Task: estimate the DFT (r2SCAN) result for a pair of substitutional chlorine (replacing copper) and interstitial oxygen atoms in cubic copper (Fm-3m, cubic) (108-site cell, 2.57 Å separation, no common host neighbours, O with 5 Cu neighbours).
Answer: V_rel(pair) − ΣV_rel(isolated defects) 0.4 Å^3, maximum host-atom displacement 0.25 Å, Bader charge on Cl -0.59 e, shortest chlorine-copper distance 2.29 Å, offset Δr(Cl) from the lattice site 0.66 Å and Bader charge on O -1.11 e